Computed values

CaThBr6 (#12)
functional: PET-MAD-S 1.6+D3(BJ) (machine-learned potential)
E_f: -2.3 eV per atom

Pt2Cu5Ni (#139)
functional: r2SCAN+rVV10
E_f: -0.1 eV per atom

Ca2Zn3CdSe4Te2 (P1)
functional: r2SCAN
E_f: -1.1 eV per atom

cubic perovskite SrSiO3
functional: HSE06
E_f: -2.8 eV per atom
lab value: SrSiO3 (C2/c): formation enthalpy -1601 kJ/mol (298 K)